* F<sub>6</sub>HfMn (R-3, no. 148), (10-10) face, slab thickness = 8.3 Å: PBEsol+U (remark: doubtful: it includes the strain energy of another functional's geometry) surface formation energy 0.74 J/m2
* GdScSi (I4/mmm, no. 139), (100) face, slab thickness = 4.2 Å: r²SCAN (remark: doubtful: it includes the strain energy of another functional's geometry) surface formation energy 1.22 J/m2
* CoCuP<sub>2</sub>Sr<sub>2</sub> (P-6m2, no. 187), (11-20) face, slab thickness = 5.9 Å: MACE-MPA-0 (machine-learned potential) surface formation energy 0.93 J/m2
* Y5PtZn4 (P4/mmm), (110) surface, 10.0 Å film: LDA (remark: doubtful: it includes the strain energy of another functional's geometry) surface formation energy 1.41 J/m2
* NaAgCdSe2 (P3m1), (11-20) surface, 8.7 Å film: PET-MAD-S 1.6 (machine-learned potential) surface formation energy 0.38 J/m2
* Al<sub>3</sub>Ni<sub>2</sub>Pt (P-3m1, no. 164), (10-10) face, slab thickness = 10.8 Å: TM (remark: doubtful: it includes the strain energy of another functional's geometry) surface formation energy 2.23 J/m2
* Mg<sub>3</sub>MnO<sub>4</sub> (I4/mmm, no. 139), (100) face, slab thickness = 10.6 Å: r2SCAN+rVV10 (remark: not the ground state; doubtful: it includes the strain energy of another functional's geometry) surface formation energy 1.13 J/m2
* InSbTe<sub>2</sub> (R-3m, no. 166), (10-10) face, slab thickness = 3.8 Å: SCAN+rVV10 (remark: doubtful: it includes the strain energy of another functional's geometry) surface formation energy 0.44 J/m2
* ScSiSm (I4/mmm, no. 139), (100) face, slab thickness = 8.5 Å: PET-OMat-S (machine-learned potential) surface formation energy 1.03 J/m2
* AgAl<sub>4</sub>Ni<sub>3</sub> (P4/mmm, no. 123), (110) face, slab thickness = 4.1 Å: SevenNet-l3i5 (machine-learned potential) surface formation energy 1.32 J/m2
* CaCs<sub>2</sub>I<sub>4</sub> (I4/mmm, no. 139), (100) face, slab thickness = 12.1 Å: HISS (remark: doubtful: it includes the strain energy of another functional's geometry) surface formation energy 0.10 J/m2
* Au<sub>5</sub>Pd<sub>4</sub> (I4/mmm, no. 139), (110) face, slab thickness = 12.0 Å: r2SCAN+D3(BJ)-ATM surface formation energy 1.56 J/m2
* CoPdZn<sub>2</sub> (P4/mmm, no. 123), (110) face, slab thickness = 8.2 Å: PET-OMat-S (machine-learned potential) surface formation energy 1.38 J/m2
* Fe<sub>4</sub>Pd<sub>3</sub>Pt<sub>2</sub> (C2/m, no. 12), (100) face, slab thickness = 8.0 Å: r2SCAN+rVV10 (remark: doubtful: it includes the strain energy of another functional's geometry) surface formation energy 2.41 J/m2
* CaO<sub>6</sub>V<sub>2</sub> (C2/c, no. 15), (110) face, slab thickness = 14.0 Å: PET-OMAD-S+D3(BJ) (machine-learned potential) surface formation energy 0.57 J/m2
* CSc<sub>5</sub> (R-3m, no. 166), (11-20) face, slab thickness = 4.9 Å: r2SCAN+D3(BJ) (remark: doubtful: it includes the strain energy of another functional's geometry) surface formation energy 1.73 J/m2